DFT results

- VPtSe4 (P2/m): PBE+D3(BJ) mean bond length between the Se site and its 3 nearest neighbours 2.516 angstrom
- SnSiO4 (#5), ε_biax = -2% in the (001) plane: PBE total energy per atom referenced to zero strain 2.857 meV atom⁻¹, direction-averaged in-plane stress σ_ip (positive for tension) -0.959 GPa
- BaMnO2 (#166): r2SCAN+rVV10 largest local spin magnetic moment μ_spin 4.531 μ_B
- Fe2Co2PtAu3 (#99): EAM (force field) single-crystal elastic constant C44 82.42 GPa